Tl4Si2Te5Se (space group C2)
functional: r²SCAN+rVV10
net magnetic moment μ: 0.00 μB per atom